We ran PBEsol on HSE06 geometries on C on Si's site next to interstitial H in 3C-SiC (F-43m) (3C polytype, charge 0, spin 1/2, about C3v symmetry, nucleus: C with 4 Si at 1.88 to 1.89 Å, 4.37 Å from the atom with the most spin, mean of 3 alike) and found that its A_iso(¹³C) is 26.4 MHz, its b(¹³C) (where A∥ = a + 2b) is 0.88 MHz and its Voronoi spin population of the atom is 0.013 electrons.